When LuHCl (R-3m) is calculated with LDA (VWN), the calculated bandgap energy is 0.00 eV.
When LaY₅N₆ (C2/m) is calculated with HSE06, the calculated bandgap energy is 1.10 eV.
When a freestanding sheet of UNI (P4/nmm) (2-layer slab) is calculated with LDA (remark: doubtful), the calculated bandgap energy is 0.00 eV.
Measurements on bulk La2O3 (P-3m1) find a band gap of 6.0 eV (indirect, approximate). When the (0001) facet of La₂O₃ (R-3c) (7.7 Å slab) is calculated with MGGAC, the calculated bandgap energy is 3.11 eV.
We ran LDA on the (100) facet of stannite Cu₂HgGeTe₄ (I-42m) (12.3 Å slab) (remark: doubtful: the gap is so narrow that the bands may be crossed or inverted) and found that its calculated bandgap energy is 0.05 eV.
When Nb₄CoIr₃Pb₄ (P-43m) is calculated with HISS, the calculated bandgap energy is 1.58 eV.
When the (100) surface of CoAg3Cu2 (C2/m) (16.4 Å film) is calculated with HSE12, the calculated bandgap energy is 0.00 eV.
When the (010) surface of Sn3Ge5C2 (Imm2) (7.7 Å film) is calculated with rev-vdW-DF2, the calculated bandgap energy is 0.00 eV.